Simulation summary

With DFT (r2SCAN), we obtain for cubic CaCu₃V₄O₁₂(2 1 1) (space group Im3̄, #204) a surface energy of 0.99 J/m2.
Calculations on tetragonal TiIr(2 1 1) (space group P4/mmm, #123) with DFT (r2SCAN) yield a surface energy of 2.32 J/m2.
Calculations on the (010) surface of SrPdGa2 (space group Cmcm) with DFT (r2SCAN) yield a surface energy of 0.74 J/m2.
Calculations on tetragonal FeAl(1 0 0) (space group P4/mmm, #123) with DFT (r2SCAN) yield a surface energy of 2.28 J/m2.